First-principles data

| Crystal | Case | Method | Remark | Average AIM (Bader) charge of La [e] | Average AIM (Bader) charge of Hf [e] | Average AIM (Bader) charge of O [e] |
|---|---|---|---|---|---|---|
| t-phase HfO2 (P42/nmc) with 6.25% La (cation-site basis) and 1.56% compensating O vacancies (O-site basis) | ε_xx = ε_yy = 0% referred to the polar phase's (111) plane, this phase's own lowest-energy orientation, one SQS realization, Hf30La2O63 | r²SCAN+rVV10 | the tetragonal cell is distorted, and is tetragonal only on average | 2.15 | 2.73 | -1.37 |